DFT results

crystal & space group & case & functional & result \\
\hline
Al3Sc9O2 & P-3m1 & point defect Co_Al (site 1 of 2), 11.1% Co substitution & PBEsol & density of states N(E) averaged over approximately E_F ± 0.4 eV 0.824 states/eV per atom; near-E_F spin polarization 0.10 %; net spin magnetization integrated over the cell 0.351 μB; highest spin magnetic moment among all atomic sites 0.444 μB \\
SnAuSr & Cmcm & - & PBEsol & density of states N(E) averaged over approximately E_F ± 0.4 eV 0.567 states/eV per atom \\
MoLuO4 & C2/c & - & PBEsol & density of states N(E) averaged over approximately E_F ± 0.4 eV 0.316 states/eV per atom; near-E_F spin polarization 68.07 %; highest spin magnetic moment among all atomic sites 0.426 μB \\
PbPtAsO6 & P312 & neutral point defect H_i, 27 atoms/cell & PBEsol & density of states N(E) averaged over approximately E_F ± 0.4 eV 0.297 states/eV per atom \\
GaPtMg2O6 & R3 & neutral point defect V_Pt, 40 atoms/cell & r²SCAN & density of states N(E) averaged over approximately E_F ± 0.4 eV 0.440 states/eV per atom \\
Sn3Ru4Sc & I4/mmm & point defect As_Sn (site 2 of 2), sublattice concentration 1/12 & PBEsol & density of states N(E) averaged over approximately E_F ± 0.4 eV 0.283 states/eV per atom \\
Ga5AsNSb3 & Cm & - & BEEF-vdW & density of states N(E) averaged over approximately E_F ± 0.4 eV 0.104 states/eV per atom \\
Sn6CuAu3Ni2 & P-31m & - & BEEF-vdW & density of states N(E) averaged over approximately E_F ± 0.4 eV 0.455 states/eV per atom \\